crystal	symmetry	method	average electron effective mass [m₀]
MgBe2Se2S	Cc	optB86b-vdW	0.39